Computed values

We ran rev-vdW-DF2 on SiH2OH on the (321) surface of molybdenum and found that its nearest-neighbour Si_ads–Mo_surf distance is 2.53 Å, its nearest-neighbour H_ads–Mo_surf distance is 1.85 Å, its r(O–H) within the adsorbate is 0.97 Å, its r(O–Si) within the adsorbate is 1.68 Å and its largest Si-H bond length inside the adsorbate is 1.70 Å.
When SiH3Cl(ads) on Mo3Si(110) with Si termination is calculated with rev-vdW-DF2, the nearest-neighbour Si_ads–Mo_surf distance is 2.61 Å, the shortest bond from adsorbate Si to surface Si is 2.71 Å, the nearest-neighbour H_ads–Mo_surf distance is 1.82 Å, the largest Si-H bond length inside the adsorbate is 1.70 Å and the r(Si–Cl) within the adsorbate is 2.13 Å.